[PBEsol on HSE06 geometries] monoclinic ZrO2, sulfur dopant on an oxygen site, charge +3, spin 1/2, on the O site with 3 Zr at a mean 2.09 Å, about C1 symmetry, nucleus: S with 1 O at 1.64 Å and 4 Zr at 2.52 to 3.09 Å, part of the defect and with the most spin (remark: this charge is never the stable one; the sign means little, as η is near 1): ³³S quadrupolar coupling constant CQ = 40.3 MHz
[r2SCAN+rVV10//rev-vdW-DF2] Al(CH3)2Cl(ads) → Al(CH3)Cl(ads) + CH3(ads) on Al3Ti(110) (Al termination, Br precoverage 8.6 nm⁻²), 1.4 nm² cell (remark: the same calculation in rev-vdW-DF2 missed its lab check on clean surfaces' barriers; the surface itself rearranges; the layer rearranges into a lower form than its reference; the layer has a lower arrangement that the search missed; counts from the reactant's rearranged layer; the top may be too high, as its layer is in a higher form than the reactant's; may include a further rebuilding of the surface; a lower path, on which other bonds change too, may exist; only an estimate, as no saddle converged): barrier height from the adsorbed reactant to the transition state = 4.20 eV
[r2SCAN+rVV10] AlN(10-10), with one NH2 on each top Al and one H on each top N, reaction N-H* + N-Ga(NH2)2* → (N)2Ga(NH2)* + NH3 (condensation; following N-H* + GaMe3 → N-GaMe2* + CH4 and then N-GaMe2* + NH3 → N-GaMe(NH2)* + CH4 and then N-GaMe(NH2)* + NH3 → N-Ga(NH2)2* + CH4; the grafted Ga is bonded to one N and one NH2 of the surface), 0.93 nm² cell: d(H–N) at the TS (bond formed) = 1.35 Å, R(N-H) in the transition-state geometry, bond broken = 1.28 Å, R(Ga-N) in the transition-state geometry, bond broken = 1.99 Å, lower bound on the imaginary vibrational wavenumber of the transition state = 1006 cm^-1
[rev-vdW-DF2] the reaction SiH3CH3* → SiH2CH3* + H* on Ru/Si-terminated CsCl-type RuSi(110) precovered with 8.2 CH3 per nm², 0.97 nm² cell (remark: this method missed its lab check on clean surfaces' barriers; the surface itself rearranges; the layer rearranges into a higher form than its reference, and a lower one may exist): barrier height from the adsorbed reactant to the transition state = 0.32 eV, activation barrier for the back reaction starting from separately adsorbed products = 0.58 eV, ETS relative to the gas-phase reactant = 0.00 eV, ΔΔE_TS (covered − clean, each vs. gas phase) = 1.29 eV
[ωB97M-V/C-PCM//B3LYP-D4] rupture of the Si-N bond of Si(OH)F2-NHSiH3 (cluster model of silicon nitride) in aqueous solution by the anion HO2⁻ with its O-O bond kept, 3 further explicit waters, etchant at 1 mol/L, associative path (remark: this method missed its lab check; in ωB97M-V/SMD it lies below a neighboring minimum, so is no barrier from that side): Gibbs free energy change from the isolated reactants to the second transition state (hydrogen transfer) at 25 °C = -4.2 kJ/mol, ΔG‡ of TS4 (Si–N bond scission) measured from the separated reactants at 25 °C = 0.8 kJ/mol
[r2SCAN+rVV10] clean Mo(110) surface, band of the symmetric Mo-Si stretch of SiH bonded to four Mo (one mode per cell) at the reacting site before the step SiH2* → SiH* + H* (earlier: SiH4 dissociates at its bond to H, then the fragment gives H to the face), 1.1 nm² cell: average length of the stretching bonds = 2.599 Å, bond-parallel Cartesian force constant k∥ between the two bonded atoms = 4.9 eV/Å²
[PW6B95-D3(BJ)//ωB97X-D3(BJ)] gas-phase ligand exchange Cu(acac)2 + Al(CH3)3 → Cu(acac)(CH3) + Al(acac)(CH3)2, acac: acetylacetonate (remark: not checked against measurements): heat of reaction ΔH at 298 K = -93.6 kJ/mol
[ωB97M-V//r2SCAN+rVV10] atomic N adsorbed on β-Si3N4(0001) with 6.0 Cl and 6.0 NH per nm², coverage 0.67 per nm² (remark: not checked against measurements; at best metastable, as a reacted form is lower in r2SCAN+rVV10; a bond of the surface opens): ΔE_ads (negative means binding) = -0.95 eV, adsorption energy referenced to half a gas-phase N2 molecule = 4.06 eV
[DD-r2SCAN] 4H-SiC, oxygen dopant on a carbon site adjacent to a hydrogen interstitial, on the quasi-cubic site of C, net spin 1 μB at charge 0 and 0 μB at charge -1, in a metastable form at charge 0 (remark: from an extrapolated curve; such values missed their lab check): lattice relaxation energy in charge state -1, starting from the relaxed structure of charge state 0 = 1.04 eV
[r2SCAN ΔSCF on HSE06 geometries] SiO2/Si(111) stack (structure 2), O atom (bonded to 2 Si at 1.61 to 1.63 Å with an angle of 142°; 3.0 Å from the defect's centre; 1.3 Å into the amorphous SiO2 from the interface) at a Si dangling bond (backed by three O) (charge 0; spin moment 1 μB; 1.2 Å into the amorphous SiO2 from the interface) in a stack (remark: atoms' shifts narrowly missed their lab check; one small model of the interface; the mean of any spin-split line): O 1s CLS vs. mean BE inside defect-free a-SiO2 = -0.73 eV
[r²SCAN] amorphous In-Ga oxide (In:Ga = 2:1), Ga atom (bonded to 6 O; 3.60 Å from the defect) at an O vacancy (charge 0; the missing O was bonded to 2 In and 1 Ga; nearest metals Ga at 1.5 Å, In at 1.9 Å, In at 2.4 Å, In at 3.2 Å and Ga at 3.3 Å) (remark: such values missed their lab check; a learned potential made the glass): quadrupole interaction constant C_Q of the ⁷¹Ga nucleus = 19.6 MHz, asymmetry parameter of the nuclear quadrupole interaction = 0.85
[r2SCAN+rVV10] hydroxylated β-Ga2O3 substrate, (010) face, OH site density 5.8 nm^-2 (terminal) and 5.8 nm^-2 (bridging), reaction O-GaEt2* + O3 → O-GaEt(OOOEt)* (oxidant's insertion; following O-H* + GaEt3 → O-GaEt2* + C2H6; the grafted Ga is bonded to one O and one OH of the surface), 1.37 nm² cell (remark: not checked against measurements): overall reaction energy, from the separated reactants to the product = -3.88 eV
[PBEsol] antipolar orthorhombic Pbca ZrO2 with a barium cation fraction of 6.25% and a compensating oxygen-vacancy concentration of 3.12% of O sites, clamped to the polar phase's (111) plane at 0% biaxial strain, in its own lowest orientation, one quasi-random Zr30Ba2O62 cell (remark: not checked against measurements): film energy relative to the polar orthorhombic phase (Pca2_1) film = -18.6 meV per formula unit
[r²SCAN] IrO2 (P42/mnm, tetragonal), rutile-type structure, in tension along [110], other stresses relaxed (remark: past the first instability in r2SCAN): ε_trans along [001] at ε_axial = +15% = -3.4 %, ε_trans along [001] at ε_axial = +16.3% = -3.5 %, ε_trans along [001] at ε_axial = +17.5% = -3.6 %, ε_trans along [001] at ε_axial = +18.8% = -3.7 %, ε_trans along [001] at ε_axial = +20% = -3.6 %
[r2SCAN + Landauer transport] Σ9 (552)/(-1-12)[1-10] asymmetric tilt grain boundary in bcc Ta (remark: this method missed its lab check; may depend on the cell's size; may not be converged): specific resistance = 1.20 fΩ m², mean electron reflectivity seen from the (552) grain = 67.2 %, mean electron reflectivity seen from the (-1-12) grain = 67.5 %, ballistic Landauer conductance per unit area = 0.5618 ×10¹⁵ S/m²
[r2SCAN+rVV10] shorted metal-ferroelectric-metal structure of Pca2_1 Hf0.5Zr0.5O2(001) with Ta-terminated TaN(111) as top and bottom electrodes, 8 cation planes thick, ordered alloy, rock-salt TaN strained to fit the film, abrupt single-domain model, polarization counted from cubic fluorite, with 1 O added for each outermost cation at its top interface, polarized away from the top interface, at the interface that the polarization points away from (remark: not checked against measurements): d(outermost film cations–first electrode plane) = 2.98 Å, buckling of the first electrode layer = 0.29 Å, Bader charge per unit area of the electrode half nearer the interface = 12.18 e/nm², average Bader charge per O atom in the film's outermost O layer = -1.31 e, greatest out-of-plane protrusion of the film's O atoms past its interfacial cation layer = 1.96 Å